First-principles data

Al4Sb3As (space group P-43m), interstitial Ta, an ordered alloy; DD-RSH-CAM; Ta–Al nearest-neighbour bond length for charge +2 2.82 Å